First-principles data

Ga2Se2Te (space group I41md), -1% biaxial strain in the (100) plane by PBEsol+D3(BJ) => m$_h$* (harmonic average over directions) 0.429 m0
Hf$_3$O$_{18}$Y$_4$Zr$_3$ (space group No. 8) by vdW-DF3-opt1 => m$_h$* (harmonic average over directions) 1.286 m0
CaPdO3 (space group P63/mmc), at 4 GPa by PBEsol => m$_h$* (harmonic average over directions) 1.901 m0
rhombohedral In$_2$O$_3$, applied [1-100]–[11-20] shear of +4.5% by r2SCAN (remark: doubtful) => m$_h$* (harmonic average over directions) 1.490 m0
Ba$_2$Br$_3$I$_3$Pb (space group No. 143) by EV93 => m$_h$* (harmonic average over directions) 1.773 m0
Al$_5$As$_3$Ga$_2$P$_4$ (space group No. 160), under biaxial strain of +0.5% in the (10-10) plane by PBEsol => m$_h$* (harmonic average over directions) 0.237 m0, energy relative to the unstrained structure 0.496 meV/atom, average in-plane stress (tensile positive) 0.787 GPa
Br$_3$Cs$_3$MoO$_3$ (space group No. 146) by AM05 (remark: doubtful) => m$_h$* (harmonic average over directions) 1.737 m0
C$_4$Ga$_4$LiNa$_3$ (space group No. 187) by r2SCAN (remark: doubtful: the gap is so narrow that the bands may be inverted) => m$_h$* (harmonic average over directions) 0.359 m0
Al$_2$Ga$_2$N$_5$Sc (space group No. 5) by r2SCAN (remark: doubtful) => m$_h$* (harmonic average over directions) 1.816 m0
CdGeRb$_2$Se$_4$ (space group No. 82) by SOGGA11 => m$_h$* (harmonic average over directions) 1.545 m0
MgN$_2$Ti (space group No. 156) by rVV10 (remark: doubtful) => m$_h$* (harmonic average over directions) 0.514 m0
IrBiSe (space group P213), +1.6% uniaxial strain along [111], other dimensions held by r2SCAN => m$_h$* (harmonic average over directions) 0.358 m0, energy relative to the unstrained structure 3.621 meV/atom, uniaxial stress σ (positive in tension) 3.367 GPa
C$_8$H$_8$OSe$_2$ (space group No. 2) by BEEF-vdW => m$_h$* (harmonic average over directions) 2.445 m0
As$_5$Ga$_6$Sb (space group No. 6) by r2SCAN => m$_h$* (harmonic average over directions) 0.093 m0, 50th-percentile optical transition energy 4.014 eV
BC$_5$Cl$_2$MnO$_5$ (space group No. 43), at a pressure of 3 GPa by r2SCAN+rVV10 (remark: doubtful) => m$_h$* (harmonic average over directions) 6.274 m0
C$_6$H$_4$BBrO$_2$ (space group No. 15), under biaxial strain of -0.75% in the (001) plane by rVV10 (remark: doubtful) => m$_h$* (harmonic average over directions) 2.899 m0